Calculated properties

With r²SCAN+D3(BJ), we obtain for Al₂As₃Ga₄P₃ (space group Pm, No. 6) (+1.2% uniaxial deformation along [100]) an electron effective mass of 0.21 m₀.